DFT results

* Mg₅SeS₄ (space group #139), Cl on the S site, Wyckoff site 4e at 0, 0, 0.1, growth conditions giving the lowest defect formation energy: r2SCAN with HSE06 band edges formation energy (EF = Eg/2) -0.64 eV
* TlBi2Cl7 (space group P-1), (010) surface, ending in Cl over Cl and Cl: r2SCAN+rVV10 calculated forbidden gap width at the crystal surface 3.58 eV